r2SCAN gives MgLaNaTeO6 in No. 7 a ρ of 5.66 g/cm^3, an energy above the convex hull of competing phases of 9 meV/atom and an atomisation energy per atom of 5.01 eV/atom.
HSE06 without dispersion (on r2SCAN+rVV10's structures) gives Cs5H4 (cesium hydride) in No. 164 (scheme: MBD-FI, parts: layers) an exfoliation energy per unit area from dispersion-uncorrected HSE06 of 19.8 meV Å⁻².
r2SCAN+rVV10 gives AgTiP2S6 in C2 a shear modulus of 11 GPa and an elastic modulus of 28 GPa.
r2SCAN+U predicts that a (010)-oriented nickel pyrovanadate surface in No. 14 has an E_vac − E_VBM of 8.1 eV.
r2SCAN gives TbBeP in P63/mmc an atomic volume of 16 Å^3/atom.
HSE06 predicts that MoSi2P4 in No. 160 has a computed lowest direct bandgap of 1.18 eV and a computed band-gap energy (incl. SOC) of 1.07 eV.
the study of doping limits (r2SCAN+rVV10, against HSE06's band edges) gives In3Li3SiTe4Se4 in No. 7 an n-type doping limit below the CBM of 1.00 eV, a lowest Fermi level attainable by p-type doping, referenced to the VBM of 0.82 eV and a doping limit (lesser of n-type and p-type) of 0.82 eV.
HSE06+D3 gives CaSrSeS in No. 160 a computed lowest direct bandgap of 3.77 eV, a computed band-gap energy (incl. SOC) of 2.88 eV, a ρ of 3.89 g/cm^3 and an energy above the convex hull of competing phases of 27 meV/atom.
r2SCAN predicts that V8Li7NaB18F2 in No. 156 has a percentage of total facet area from the dominant form in the equilibrium morphology of 76 %, a Wulff shape elongation of 1 and a Wadell sphericity of the Wulff polyhedron of 0.55.
r2SCANh predicts that a neutral oxygen vacancy (V_O) in wolframite-type indium niobate has a M_tot(with vacancy) − M_tot(pristine) of 0.00 μB.
r2SCAN+rVV10 gives tellurium substituting for iodine (Te_I) in sodium tetraiodoaluminate in No. 62 an acceptor emission bandwidth at RT of 0.54 eV.
r2SCAN gives AlRuO3 (aluminum ruthenium oxide) in No. 155 a K0 of 263 GPa.
r2SCAN predicts that Rb2Ba4Nb11O22 (rubidium barium niobium oxide) in No. 139 has an atomic volume of 14 Å^3/atom.
r2SCAN+U gives ZnPtV2O8 in Pnnm an atomic volume of 12 Å^3/atom.
r2SCAN gives NiGe2 in Cmcm a formation enthalpy of 0.1 eV/atom.
r2SCAN predicts that HgAl2Te4 (mercury aluminum telluride) in No. 31 has a net magnetization of 0.0 Bohr magnetons per atom.